- ScCdNi4 (space group F-43m, No. 216), uniaxial [001] strain of +2%: HSE06 hybrid DFT D(E) averaged from about 0.2 eV below to about 0.2 eV above EF 0.449 states/eV per atom, strain energy Es 2.055 meV/atom, uniaxial normal stress (compression negative) 2.503 GPa
- IrCu8 (space group I4/mmm, No. 139), uniaxial ε_[110] = +1.5%, ε⊥ = 0: HSE06 hybrid DFT D(E) averaged from about 0.2 eV below to about 0.2 eV above EF 0.289 states/eV per atom, strain energy Es 1.554 meV/atom, uniaxial normal stress (compression negative) 2.571 GPa